First-principles data

We ran r²SCAN+rVV10 with HSE06 band edges on Im-3 IrSb3(110) on P-43m Cu3TaS4(110) and found that its conduction offset (film less substrate) is -0.512 eV.